Simulation summary

r2SCAN meta-GGA run on Cu2InMnSe4 (I-42m, #121), Ti(Mn) defect, sublattice concentration 1/4 finished: density of states within about 0.4 eV of the Fermi level = 0.337 states/eV per atom, spin polarisation near the Fermi level = 54.83 %, net spin moment of the cell = 13 μB, largest spin moment on one atom = 4.296 μB
DFT-LDA run on Hf3S3Se2Te (P3m1) (remark: doubtful) finished: density of states within about 0.4 eV of the Fermi level = 0.189 states/eV per atom